{"compound": "VMnSb", "space_group": "F-43m", "method": "DFT-r2SCAN", "plasma frequency ωp [eV]": 3.73, "rms band velocity at the Fermi level [×10⁵ m/s]": 4.86, "ρλ [×10⁻¹⁶ Ω m²]": 17.5, "transport spin polarisation [%]": -67}
{"compound": "Ca2Pd4AuGa3", "space_group": "P-4m2", "method": "DFT-r2SCAN", "plasma frequency ωp [eV]": 4.63, "rms band velocity at the Fermi level [×10⁵ m/s]": 6.66, "ρλ [×10⁻¹⁶ Ω m²]": 15.9, "smallest principal plasma frequency [eV]": 4.56, "max. plasma freq. [eV]": 4.78, "product of resistivity and electron mean free path along the most favourable axis [×10⁻¹⁶ Ω m²]": 15.5}
{"compound": "V5Cr3", "space_group": "P4/mmm", "method": "DFT-r2SCAN", "plasma frequency ωp [eV]": 6.14, "rms band velocity at the Fermi level [×10⁵ m/s]": 4.31, "ρλ [×10⁻¹⁶ Ω m²]": 5.97, "smallest principal plasma frequency [eV]": 5.08, "max. plasma freq. [eV]": 6.61, "product of resistivity and electron mean free path along the most favourable axis [×10⁻¹⁶ Ω m²]": 5.11}
{"compound": "Sc3TiSn2C2", "space_group": "P3m1", "method": "DFT-r2SCAN", "plasma frequency ωp [eV]": 4.13, "rms band velocity at the Fermi level [×10⁵ m/s]": 5.17, "ρλ [×10⁻¹⁶ Ω m²]": 18.4, "smallest principal plasma frequency [eV]": 1.15, "max. plasma freq. [eV]": 5.00, "product of resistivity and electron mean free path along the most favourable axis [×10⁻¹⁶ Ω m²]": 12.7}
{"compound": "Ag5Sn3", "space_group": "Cmcm", "method": "DFT-r2SCAN", "plasma frequency ωp [eV]": 5.09, "rms band velocity at the Fermi level [×10⁵ m/s]": 7.37, "ρλ [×10⁻¹⁶ Ω m²]": 15.2, "smallest principal plasma frequency [eV]": 4.92, "max. plasma freq. [eV]": 5.30, "product of resistivity and electron mean free path along the most favourable axis [×10⁻¹⁶ Ω m²]": 14.5}
{"compound": "MoMn2", "space_group": "Fd-3m", "method": "DFT-r2SCAN", "plasma frequency ωp [eV]": 2.28, "rms band velocity at the Fermi level [×10⁵ m/s]": 2.05, "ρλ [×10⁻¹⁶ Ω m²]": 20.8}
{"compound": "Sr2RhCuZn6", "space_group": "Fm-3m", "method": "DFT-r2SCAN", "plasma frequency ωp [eV]": 3.47, "rms band velocity at the Fermi level [×10⁵ m/s]": 5.64, "ρλ [×10⁻¹⁶ Ω m²]": 25.1}
{"compound": "Pd4CuAu4", "space_group": "I4/mmm", "method": "DFT-r2SCAN", "plasma frequency ωp [eV]": 6.00, "rms band velocity at the Fermi level [×10⁵ m/s]": 6.28, "ρλ [×10⁻¹⁶ Ω m²]": 10.2, "smallest principal plasma frequency [eV]": 5.97, "max. plasma freq. [eV]": 6.06, "product of resistivity and electron mean free path along the most favourable axis [×10⁻¹⁶ Ω m²]": 9.90}
{"compound": "Y4MgCu3", "space_group": "Pmmm", "method": "DFT-r2SCAN", "plasma frequency ωp [eV]": 3.53, "rms band velocity at the Fermi level [×10⁵ m/s]": 4.08, "ρλ [×10⁻¹⁶ Ω m²]": 17.6, "smallest principal plasma frequency [eV]": 3.15, "max. plasma freq. [eV]": 4.11, "product of resistivity and electron mean free path along the most favourable axis [×10⁻¹⁶ Ω m²]": 13.1}
{"compound": "Ca3N", "space_group": "P63/mcm", "method": "r2SCAN+rVV10", "plasma frequency ωp [eV]": 3.25, "rms band velocity at the Fermi level [×10⁵ m/s]": 5.09, "ρλ [×10⁻¹⁶ Ω m²]": 24.1, "smallest principal plasma frequency [eV]": 2.74, "max. plasma freq. [eV]": 4.08, "product of resistivity and electron mean free path along the most favourable axis [×10⁻¹⁶ Ω m²]": 16.0}
{"compound": "BiTiGeO6", "space_group": "P-31c", "method": "DFT-r2SCAN", "plasma frequency ωp [eV]": 2.24, "rms band velocity at the Fermi level [×10⁵ m/s]": 2.87, "ρλ [×10⁻¹⁶ Ω m²]": 30.9, "smallest principal plasma frequency [eV]": 1.90, "max. plasma freq. [eV]": 2.79, "product of resistivity and electron mean free path along the most favourable axis [×10⁻¹⁶ Ω m²]": 21.6}
{"compound": "Rb3CrNp3Se8", "space_group": "R-3m", "method": "r2SCAN+rVV10", "plasma frequency ωp [eV]": 0.96, "rms band velocity at the Fermi level [×10⁵ m/s]": 2.50, "ρλ [×10⁻¹⁶ Ω m²]": 137, "smallest principal plasma frequency [eV]": 0.05, "max. plasma freq. [eV]": 1.17, "product of resistivity and electron mean free path along the most favourable axis [×10⁻¹⁶ Ω m²]": 91.1}
{"compound": "Ba6AsTe2I3", "space_group": "C2/m", "method": "r2SCAN+rVV10", "plasma frequency ωp [eV]": 2.93, "rms band velocity at the Fermi level [×10⁵ m/s]": 6.14, "ρλ [×10⁻¹⁶ Ω m²]": 36.1, "smallest principal plasma frequency [eV]": 2.70, "max. plasma freq. [eV]": 3.05, "product of resistivity and electron mean free path along the most favourable axis [×10⁻¹⁶ Ω m²]": 33.7}
{"compound": "HfZrTiPd4As4", "space_group": "Pm", "method": "DFT-r2SCAN", "plasma frequency ωp [eV]": 1.06, "rms band velocity at the Fermi level [×10⁵ m/s]": 2.37, "ρλ [×10⁻¹⁶ Ω m²]": 115, "smallest principal plasma frequency [eV]": 0.84, "max. plasma freq. [eV]": 1.22, "product of resistivity and electron mean free path along the most favourable axis [×10⁻¹⁶ Ω m²]": 91.3}
{"compound": "ScZr2Ru4Al", "space_group": "R-3m", "method": "DFT-r2SCAN", "plasma frequency ωp [eV]": 4.17, "rms band velocity at the Fermi level [×10⁵ m/s]": 4.80, "ρλ [×10⁻¹⁶ Ω m²]": 14.9, "smallest principal plasma frequency [eV]": 4.09, "max. plasma freq. [eV]": 4.34, "product of resistivity and electron mean free path along the most favourable axis [×10⁻¹⁶ Ω m²]": 13.9}
{"compound": "SiBiP", "space_group": "P3m1", "method": "r2SCAN+rVV10", "plasma frequency ωp [eV]": 5.53, "rms band velocity at the Fermi level [×10⁵ m/s]": 14.0, "ρλ [×10⁻¹⁶ Ω m²]": 22.6, "smallest principal plasma frequency [eV]": 0.38, "max. plasma freq. [eV]": 6.76, "product of resistivity and electron mean free path along the most favourable axis [×10⁻¹⁶ Ω m²]": 15.1}
{"compound": "ScMn2SiC", "space_group": "Cmcm", "method": "DFT-r2SCAN", "plasma frequency ωp [eV]": 2.94, "rms band velocity at the Fermi level [×10⁵ m/s]": 3.24, "ρλ [×10⁻¹⁶ Ω m²]": 19.5, "smallest principal plasma frequency [eV]": 2.41, "max. plasma freq. [eV]": 3.22, "product of resistivity and electron mean free path along the most favourable axis [×10⁻¹⁶ Ω m²]": 16.8}
{"compound": "ZnMn2S4", "space_group": "Fd-3m", "method": "DFT-r2SCAN", "plasma frequency ωp [eV]": 2.35, "rms band velocity at the Fermi level [×10⁵ m/s]": 2.96, "ρλ [×10⁻¹⁶ Ω m²]": 28.0, "transport spin polarisation [%]": 100}
{"compound": "SrPdAu2Ge", "space_group": "Imm2", "method": "DFT-r2SCAN", "plasma frequency ωp [eV]": 4.97, "rms band velocity at the Fermi level [×10⁵ m/s]": 7.11, "ρλ [×10⁻¹⁶ Ω m²]": 14.8, "smallest principal plasma frequency [eV]": 4.57, "max. plasma freq. [eV]": 5.21, "product of resistivity and electron mean free path along the most favourable axis [×10⁻¹⁶ Ω m²]": 13.6}
{"compound": "Ti6Ga2C", "space_group": "Fm-3m", "method": "DFT-r2SCAN", "plasma frequency ωp [eV]": 2.28, "rms band velocity at the Fermi level [×10⁵ m/s]": 1.86, "ρλ [×10⁻¹⁶ Ω m²]": 20.1, "transport spin polarisation [%]": 1}
{"compound": "HfTiCu2Si4", "space_group": "P4mm", "method": "DFT-r2SCAN", "plasma frequency ωp [eV]": 3.85, "rms band velocity at the Fermi level [×10⁵ m/s]": 4.46, "ρλ [×10⁻¹⁶ Ω m²]": 15.9, "smallest principal plasma frequency [eV]": 3.44, "max. plasma freq. [eV]": 4.04, "product of resistivity and electron mean free path along the most favourable axis [×10⁻¹⁶ Ω m²]": 14.6}
{"compound": "CaNiIn6", "space_group": "P4/mmm", "method": "DFT-r2SCAN", "plasma frequency ωp [eV]": 5.06, "rms band velocity at the Fermi level [×10⁵ m/s]": 8.50, "ρλ [×10⁻¹⁶ Ω m²]": 17.5, "smallest principal plasma frequency [eV]": 4.87, "max. plasma freq. [eV]": 5.16, "product of resistivity and electron mean free path along the most favourable axis [×10⁻¹⁶ Ω m²]": 16.9}
{"compound": "Rb2CuFeSe4", "space_group": "Fddd", "method": "r2SCAN+rVV10", "plasma frequency ωp [eV]": 1.25, "rms band velocity at the Fermi level [×10⁵ m/s]": 2.76, "ρλ [×10⁻¹⁶ Ω m²]": 92.5, "smallest principal plasma frequency [eV]": 1.18, "max. plasma freq. [eV]": 1.30, "product of resistivity and electron mean free path along the most favourable axis [×10⁻¹⁶ Ω m²]": 83.2}
{"compound": "Sr3Pt2Zn3", "space_group": "Cmcm", "method": "DFT-r2SCAN", "plasma frequency ωp [eV]": 3.06, "rms band velocity at the Fermi level [×10⁵ m/s]": 4.23, "ρλ [×10⁻¹⁶ Ω m²]": 24.1, "smallest principal plasma frequency [eV]": 2.32, "max. plasma freq. [eV]": 3.57, "product of resistivity and electron mean free path along the most favourable axis [×10⁻¹⁶ Ω m²]": 19.0}